Simulation summary

Within PBEsol on r2SCAN+rVV10 geometries, Zr-site-substituted BaZrO₃ in the perovskite structure (2 Hf per 8 f.u.) (one quasi-random cell, stress-free, space group Cmcm, pseudocubic axes a ≤ b ≤ c) (remark: not checked against measurements; its symmetry isn't settled) is found to have a site-averaged aa component of the Zr Born effective charge tensor of 6.06 e, an average Zr Born charge Z* parallel to b of 6.06 e, a site-averaged BEC of Zr along c of 6.12 e, a site-averaged aa component of the O Born effective charge tensor of -2.93 e, an average O Born charge Z* parallel to b of -2.93 e and a site-averaged BEC of O along c of -2.93 e. Within PBEsol on r2SCAN+rVV10 geometries, a perovskite SrZrO₃ supercell of 8 formula units with 2 Sr replaced by Na and 1 O removed (lowest-energy configuration found, zero stress, space group Pm, pseudocubic axes with a ≤ b ≤ c) (remark: not checked against measurements) is found to have a site-averaged aa component of the Zr Born effective charge tensor of 5.85 e, an average Zr Born charge Z* parallel to b of 5.88 e, a site-averaged BEC of Zr along c of 5.40 e, a site-averaged aa component of the O Born effective charge tensor of -2.77 e, an average O Born charge Z* parallel to b of -2.78 e and a site-averaged BEC of O along c of -2.63 e.